compound; space group; system; theory; remark; result
ordered Na0.5Li0.5S; P63/mmc, No. 194; ε_biax = +2.25% in the (0001) plane, all other strains zero; DFT-r2SCAN; -; "hole mass (harmonic mean over directions) 0.861 m_e; energy relative to the unstrained cell 5.275 meV/atom; mean in-plane stress, positive in tension 1.862 GPa"
B2CS; R3m, No. 160; under biaxial strain of +1.2% in the (11-20) plane; DFT-PBEsol; -; "lattice constant a 2.914 Å; lattice constant c 14.99 Å; density 2.991 g/cm³; mean distance to the nearest neighbour 1.689 Å; shortest distance from C to its first shell of neighbours 1.581 Å; longest distance from C to its first shell of neighbours 1.716 Å"
ordered Sn1.5Ge1.5N4; R3, No. 146; -; DFT-PBE; doubtful; hole mass (harmonic mean over directions) 1.729 m_e
Pb3CdTe4; I4/mmm, No. 139; -; DFT (LDA); -; density of states within about 0.4 eV of the Fermi level 0.301 states/eV per atom
Al2GeSiO7; Cm; +1% biaxial strain in the (001) plane, other dimensions held; DFT-PBE; -; electron effective mass 0.44 electron masses
LaLuF6; P2/m, No. 10; under uniaxial strain of +1.6% in the [010] direction; SevenNet-l3i5 (machine-learned potential); -; volume 16 Å³ per atom
BaSrZrSnO6; Pmmm, No. 47; -; HSE03; -; theoretical smallest direct gap 5.141 eV
W4GaAlC2; P-6m2, No. 187; under uniaxial strain of -0.5% in the [0001] direction; CHGNet 0.3.0 (machine-learned potential); -; "energy relative to the unstrained cell 0.075 meV/atom; uniaxial stress, positive in tension -0.355 GPa"